{"formula": "CuNiRh4S8", "sg": "F-43m", "xc": "PBE", "CuRh2S4–NiRh2S4 mixing energy (Fd-3m endmembers as reference) [meV/atom]": 6.347}